Computed values

With N12, we obtain for cubic Y$_3$PbC (Pm$\bar{3}$m, #221) a D(E) averaged from about 0.4 eV below to about 0.4 eV above E$_F$ of 0.440 states/eV per atom, a polycrystalline shear modulus in the Voigt-Reuss-Hill approximation of 64.27 GPa, a Hill Young's modulus E$_H$ of 152.9 GPa, an elastic stiffness c11 of 181.8 GPa, an elastic stiffness c12 of 32.25 GPa and an elastic stiffness c44 of 58.07 GPa.
Calculations on bismuth substituting for tin in hexagonal Ba$_5$Al$_5$Sn (P$\bar{6}$m2, #187) (1 in every 4 substituted) with r2SCAN+SOC yield a D(E) averaged from about 0.4 eV below to about 0.4 eV above E$_F$ of 0.341 states/eV per atom.
Calculations on antimony substituting for tin (next to 4 Ge) in rhombohedral Sn$_2$Si$_4$CGe$_5$ (R3, #146) (x_Sb = 12.5%) with HSE06 yield a D(E) averaged from about 0.4 eV below to about 0.4 eV above E$_F$ of 0.157 states/eV per atom.
Calculations on CaC2-type GdC$_2$ with PBEsol yield a D(E) averaged from about 0.4 eV below to about 0.4 eV above E$_F$ of 0.380 states/eV per atom, a spin polarization near the Fermi level of -35.93 % and a maximum site-projected spin moment of 6.739 μB.
Calculations on tetragonal CoNi$_2$Sb (P4/mmm, #123) with SCAN+rVV10 yield a D(E) averaged from about 0.4 eV below to about 0.4 eV above E$_F$ of 0.846 states/eV per atom.
Calculations on rhenium substituting for titanium in tetragonal Ti$_2$Ag (I4/mmm, #139) (1 in every 18 substituted) with r²SCAN yield a D(E) averaged from about 0.4 eV below to about 0.4 eV above E$_F$ of 0.836 states/eV per atom.
With HSEsol, we obtain for Au2InAl3 (P-4m2) a D(E) averaged from about 0.4 eV below to about 0.4 eV above E$_F$ of 0.251 states/eV per atom.
With r²SCAN, we obtain for a neutral magnesium-on-indium antisite defect (8-fold site) in orthorhombic Mg$_2$RhIn$_3$ (Pmma, #51) (calculated in a cell of 24 atoms) a D(E) averaged from about 0.4 eV below to about 0.4 eV above E$_F$ of 0.357 states/eV per atom.
Calculations on Zr5Se7O (R3m) with PBEsol yield a D(E) averaged from about 0.4 eV below to about 0.4 eV above E$_F$ of 0.319 states/eV per atom and an excess enthalpy over a mechanical mixture of R$\bar{3}$m Zr$_5$O$_8$ and R$\bar{3}$m Zr$_5$Se$_8$ of 4.862 meV atom⁻¹.
With SOGGA, we obtain for trigonal HfCrAs (P31m, #157) a D(E) averaged from about 0.4 eV below to about 0.4 eV above E$_F$ of 0.747 states/eV per atom.
With TASK, we obtain for a neutral scandium interstitial in monoclinic Sc$_5$Se$_8$ (C2/m, #12) (calculated in a cell of 26 atoms) a D(E) averaged from about 0.4 eV below to about 0.4 eV above E$_F$ of 0.260 states/eV per atom.
With HSEsol, we obtain for hexagonal YRu$_6$P$_4$ (P$\bar{6}$m2, #187) (remark: doubtful: the average over energy may be far from the value at the Fermi level itself, and can even change the other way) a D(E) averaged from about 0.4 eV below to about 0.4 eV above E$_F$ of 0.311 states/eV per atom.
Calculations on a neutral manganese-on-zinc antisite defect in tetragonal Zr$_2$MnZn (P4/mmm, #123) (calculated in a cell of 32 atoms) with PBEsol yield a D(E) averaged from about 0.4 eV below to about 0.4 eV above E$_F$ of 1.006 states/eV per atom.
Calculations on a neutral In interstitial in Mg3Rh3In (R-3m) (28-atom cell) with HSE06 yield a D(E) averaged from about 0.4 eV below to about 0.4 eV above E$_F$ of 0.201 states/eV per atom.
With r²SCAN, we obtain for rhombohedral Ti$_2$AgAl$_3$ (R$\bar{3}$m, #166) a D(E) averaged from about 0.4 eV below to about 0.4 eV above E$_F$ of 0.522 states/eV per atom and a spin polarization near the Fermi level of -34.49 %.
With PBEsol, we obtain for triclinic WAl$_4$ (P1, #1) a D(E) averaged from about 0.4 eV below to about 0.4 eV above E$_F$ of 0.337 states/eV per atom.
Calculations on monoclinic Fe$_2$PtNi$_6$ (C2/m, #12) with BEEF-vdW yield a D(E) averaged from about 0.4 eV below to about 0.4 eV above E$_F$ of 1.010 states/eV per atom, a spin polarization near the Fermi level of -57.74 % and a maximum site-projected spin moment of 2.817 μB.
With PBEsol, we obtain for potassium substituting for barium in hexagonal BaSi$_2$ (P6/mmm, #191) (1 in every 12 substituted) a D(E) averaged from about 0.4 eV below to about 0.4 eV above E$_F$ of 0.538 states/eV per atom.
Calculations on Bi substituting for Sb (next to 3 Pt and 1 Sb) in IrPt3Sb8 (R-3) (6.25% Bi) with LDA yield a D(E) averaged from about 0.4 eV below to about 0.4 eV above E$_F$ of 0.400 states/eV per atom.
Calculations on tantalum substituting for titanium in orthorhombic Ti$_2$MoGe$_6$ (C222, #21) (1 in every 8 substituted) with HSE06 yield a D(E) averaged from about 0.4 eV below to about 0.4 eV above E$_F$ of 0.275 states/eV per atom.
With HSE06, we obtain for Sb substituting for Si (site 2 of 4) in TiNi3Si8 (C2/m) (1 in 24) a D(E) averaged from about 0.4 eV below to about 0.4 eV above E$_F$ of 0.334 states/eV per atom.
With r²SCAN, we obtain for a neutral vacancy on the silicon sublattice in tetragonal LaPd$_2$Al$_4$Si (P4/nmm, #129) (calculated in a cell of 32 atoms) a D(E) averaged from about 0.4 eV below to about 0.4 eV above E$_F$ of 0.360 states/eV per atom.
With PBEsol, we obtain for silver substituting for palladium (11-fold site) in orthorhombic BaPd$_4$B (Pnma, #62) (1 in every 16 substituted) a D(E) averaged from about 0.4 eV below to about 0.4 eV above E$_F$ of 0.304 states/eV per atom.
With LDA, we obtain for tetragonal MoWRh$_6$Al$_4$ (I4/mmm, #139) a D(E) averaged from about 0.4 eV below to about 0.4 eV above E$_F$ of 0.399 states/eV per atom.
With LDA, we obtain for a neutral magnesium-on-zirconium antisite defect in cubic MgZr$_3$N (Pm$\bar{3}$m, #221) (calculated in a cell of 35 atoms) a D(E) averaged from about 0.4 eV below to about 0.4 eV above E$_F$ of 0.565 states/eV per atom.
With r²SCAN, we obtain for monoclinic Fe$_3$Co$_4$Ni$_5$ (P2/m, #10) a D(E) averaged from about 0.4 eV below to about 0.4 eV above E$_F$ of 0.652 states/eV per atom, a spin polarization near the Fermi level of -58.92 % and a maximum site-projected spin moment of 3.057 μB.
Calculations on monoclinic SrCa$_3$Ir$_2$Au$_2$In$_8$ (Cm, #8) with r2SCAN+SOC yield a D(E) averaged from about 0.4 eV below to about 0.4 eV above E$_F$ of 0.430 states/eV per atom.
With r2SCAN+SOC, we obtain for a neutral vacancy on the gold sublattice (9-fold site) in monoclinic Ca$_3$Au$_4$Ge$_2$ (C2/m, #12) (calculated in a cell of 36 atoms) a D(E) averaged from about 0.4 eV below to about 0.4 eV above E$_F$ of 0.420 states/eV per atom.
Calculations on orthorhombic MoGeSi (Fmm2, #42) with HSE06 yield a D(E) averaged from about 0.4 eV below to about 0.4 eV above E$_F$ of 0.076 states/eV per atom.
With HSE06, we obtain for rhenium substituting for titanium (site 1 of 2) in tetragonal TiAl$_3$ (I4/mmm, #139) (x_Re = 25%) a D(E) averaged from about 0.4 eV below to about 0.4 eV above E$_F$ of 0.328 states/eV per atom.
Calculations on Al substituting for Ga (4-fold site) in SrRh2Ga2 (Cmme) (1 in 12) with HSE06 yield a D(E) averaged from about 0.4 eV below to about 0.4 eV above E$_F$ of 0.319 states/eV per atom.
With PBEsol, we obtain for S substituting for O in Ba2NiOsO6 (Fm-3m) (1 in 24) a D(E) averaged from about 0.4 eV below to about 0.4 eV above E$_F$ of 0.544 states/eV per atom, a spin polarization near the Fermi level of 24.50 %, a cell spin magnetic moment of 14.27 μB and a maximum site-projected spin moment of 1.565 μB.